{"compound": "CH₃I* dissociation to CH₃* + I* at the (110) surface of molybdenum", "method": "rev-vdW-DF2", "remark": "this method missed its lab check", "activation energy from the adsorbed reactant [eV]": 0.25, "Ea,app (from the gas-phase reactant) [eV]": -1.04}
{"compound": "C54 TiGe₂", "space_group": "Fddd", "system": "relaxed using the r2SCAN functional, a the shortest axis and c the longest", "method": "r²SCAN + SOC", "average Fermi velocity [×10⁵ m/s]": 7.31}
{"compound": "amorphous SiO₂ surface with an OH density of 4.1 nm⁻²", "system": "reaction [C4H12NSi]* + Ru(acac)2(CO)2 → [C4H12NSi]Ru(acac)2(CO)* + CO (Ru(acac)2(CO)2 = bis(acetylacetonato)dicarbonylruthenium) at a full inhibitor layer of bis(dimethylamino)dimethylsilane (bound by SiMe2(NMe2)2 + H* → SiC4H12N* + C2H7N; 2.1 per nm²), cell footprint 1.45 nm²", "method": "r²SCAN+rVV10", "remark": "one patch of a glass that a learned potential made; the slab has a lower form", "reacting Ru–N bond distance at the saddle point [Å]": 2.18, "reacting Ru–C bond distance at the saddle point [Å]": 2.57}
{"compound": "CH₃F_ad → CH₃_ad + F_ad on IrSi (011) (Si-terminated, axes b < a < c)", "method": "harmonic transition-state theory on RPBE//rev-vdW-DF2", "remark": "a structure isn't fully relaxed", "decadic logarithm of the forward rate coefficient in s⁻¹ at 200 °C": 7.6, "decadic logarithm of the forward rate coefficient in s⁻¹ at 300 °C": 8.4, "decadic logarithm of the forward rate coefficient in s⁻¹ at 400 °C": 9.0, "base-10 logarithm of the per-site reverse rate constant in s⁻¹ at 300 °C and unit coverages": -14.2, "log10 of the reaction probability per incident gas molecule at 300 °C": -7.4}
{"compound": "scission of surface-bound CHNCH₂CH₂N into surface-bound NCH₂CH₂N and CH on the Al/Ni termination of NiAl(110)", "method": "harmonic transition-state theory on rev-vdW-DF2", "remark": "this method missed its lab check on barriers", "decadic logarithm of the forward rate coefficient in s⁻¹ at 200 °C": 2.9, "decadic logarithm of the forward rate coefficient in s⁻¹ at 300 °C": 4.8, "decadic logarithm of the forward rate coefficient in s⁻¹ at 400 °C": 6.1, "base-10 logarithm of the per-site reverse rate constant in s⁻¹ at 300 °C and unit coverages": 2.6}
{"compound": "amorphous In-Ga-Zn-O (In:Ga:Zn = 3:2:1)", "system": "Ga atom (neighbours O at 1.88, 1.88 and 1.92 Å; H at 1.66 Å; nearest metal In at 2.96 Å; 1.66 Å from the defect) at an O vacancy holding one H (charge 0; as H on metal; the missing O was bonded to 2 In, 1 Ga and 1 Zn; nearest metals Ga at 1.9 Å, In at 2.4 Å, Zn at 2.5 Å, In at 2.6 Å and In at 3.6 Å)", "method": "r2SCAN", "remark": "not checked against measurements; a learned potential made the glass; it may ionize in a larger cell; this method's Ga and In couplings were 30 to 70% too small in two measured radicals; the isotropic part lacks core polarization; this form is never the stable one in HSE06", "⁶⁹Ga isotropic hyperfine coupling constant [MHz]": -76.0, "smallest-magnitude principal component of the ⁶⁹Ga HFC tensor [MHz]": -40.0, "principal ⁶⁹Ga hyperfine coupling constant of intermediate magnitude [MHz]": -91.0, "gallium-69 principal hyperfine parameter A of largest magnitude [MHz]": -96.0}
{"compound": "reaction Ta(CH₃)₃Cl₂* + AlH₂* → Ta(CH₃)₃Cl* + AlH₂Cl* on the Al-terminated Al₃Ta(110) surface", "method": "optB88-vdW//rev-vdW-DF2", "remark": "the same calculation in rev-vdW-DF2 missed its lab check; an adsorbed state has a lower form, perhaps behind a barrier; the path may rise further; only an estimate, as no saddle converged", "activation barrier from reactants adsorbed at infinite separation [eV]": 0.08}
{"compound": "the gas-phase dissociation WCl2Br2 → WClBr2 + Cl", "method": "PBE0-D3(BJ)//ωB97X-D3(BJ)", "remark": "not checked against measurements", "bond dissociation energy (BDE) at 0 K [eV]": 3.89}
{"compound": "clean W(110)", "system": "HfI4 adsorbed on a full inhibitor layer of aniline (bound by aniline → C6H6N* + ½ H2; 2.0 per nm²), less one molecule per cell,, A = 1.48 nm², P = 10 Pa", "method": "transition-state theory on rev-vdW-DF2//r²SCAN+rVV10", "remark": "not checked against measurements; with estimated vibrations", "lg θeq for molecular adsorption at 250 °C, with no reactions considered": 0.0}
{"compound": "surface step Al(C₂H₅)₃Cl* + Rh(PF₃)₂* → Al(C₂H₅)₂Cl* + Rh(C₂H₅)(PF₃)₂* on the Al/Rh-terminated (110) face of RhAl", "method": "rev-vdW-DF2", "remark": "this method puts whole depositions too far uphill", "surface reaction energy ΔE, each adsorbate in its own cell [eV]": -0.41}
{"compound": "amorphous HfO2 with 6.7 OH per nm²", "system": "reaction O-H* + Hf(MeCp)2Me(OMe) → O-Hf(MeCp)2(OMe)* + CH4 (Hf(MeCp)2Me(OMe) = methoxo(methyl)bis(methylcyclopentadienyl)hafnium) at a full inhibitor layer of butylphosphonic acid (bound by BuPO3H2 + OH* → PC4H10O3* + H2O; 3.3 per nm²), 1.19 nm² cell", "method": "r²SCAN+rVV10", "remark": "not checked against measurements; a spectator ligand has slipped on or left its metal; an unconfirmed saddle; one patch of a glass that a learned potential made", "TS energy relative to separated reactants [eV]": 1.70, "ETS − EIS, with the adsorbed state as initial state (IS) [eV]": 2.61, "increase in TS energy caused by the inhibitor, relative to the uninhibited surface, each at its best site [eV]": 2.32}
{"compound": "a-Si₃N₄ with 4.3 NH₂/nm² and 4.3 NH/nm²", "system": "surface N atom (bonded to H and Si, and to O of the adsorbate; 0.5 Å below the adsorbate-free surface's top heavy atom) beside reacted O2 (split into O (on N) and O (on Si)), adsorption density 0.86 nm⁻²", "method": "r²SCAN on r²SCAN+rVV10 geometries", "remark": "one small patch, and a learned potential made the glass; the surface is metastable, as it has a lower form; other products may be lower; less sure, as electrons probably drifted into a level that the hole pulls down", "final-state Bader charge of N, including the core-hole charge [e]": -0.86}